{"compound": "SrYCuS3", "space_group": "Pnma", "system": "(100) surface", "method": "DFT (r2SCAN)", "γ_surf [J m⁻²]": 0.76}
{"compound": "(10-1) triclinic Zn15OsO16 surface", "space_group": "P1", "method": "DFT (r2SCAN)", "γ_surf [J m⁻²]": 0.94}